Calculated properties

Task: estimate the r2SCAN result for PtTiS$_{2}$ (space group P3m1).
Answer: atomic volume 17.6 Å³/atom

Q: What does r2SCAN give for Gd3Nb4O3 (space group I4/mmm)?
A: The atomic volume is 16.3 Å³/atom.

Task: estimate the r2SCAN result for Hf$_{2}$MnAl$_{3}$ (space group R$\bar{3}$m).
Answer: atomic volume 16.9 Å³/atom

Q: What does r2SCAN give for CrSi$_{3}$ (space group Pmma)?
A: The atomic volume is 14.1 Å³/atom.

Q: What does r2SCAN give for YScZrO$_{5}$ (space group P$\bar{1}$)?
A: The atomic volume is 12.6 Å³/atom.

Q: What does r2SCAN+U give for CuCrTiO$_{4}$ (space group C2/m)?
A: The atomic volume is 12.9 Å³/atom.

Task: estimate the r2SCAN result for ZrCo$_{3}$Ge$_{3}$ (space group Fmm2) (spin-unpolarized).
Answer: atomic volume 13.6 Å³/atom

Task: estimate the r2SCAN result for ScHf$_{3}$N$_{5}$ (space group Cmcm).
Answer: atomic volume 11.8 Å³/atom

Q: What does r2SCAN+rVV10 give for InTe$_{2}$ (space group P2$_{1}$/c)?
A: The atomic volume is 34.9 Å³/atom.

Task: estimate the r2SCAN+rVV10 result for Bi2SiS5 (space group P-1).
Answer: atomic volume 27.1 Å³/atom

Q: What does r2SCAN give for Ba2CaRuSb3 (space group P-1)?
A: The atomic volume is 33.3 Å³/atom.

Task: estimate the r2SCAN+U result for V$_{5}$MoO$_{12}$ (space group I4$_{1}$md).
Answer: atomic volume 10.1 Å³/atom

Q: What does r2SCAN give for Ti4RuGe (space group P21/m)?
A: The atomic volume is 16.0 Å³/atom.

Task: estimate the r2SCAN+rVV10 result for MoMn$_{3}$AlAs$_{4}$ (space group Cm).
Answer: atomic volume 17.8 Å³/atom

Task: estimate the r2SCAN+rVV10 result for Fe$_{3}$GeTe$_{2}$ (space group P6$_{3}$/mmc).
Answer: atomic volume 19.4 Å³/atom

Task: estimate the r2SCAN result for HfWSi (space group Pnma).
Answer: atomic volume 16.4 Å³/atom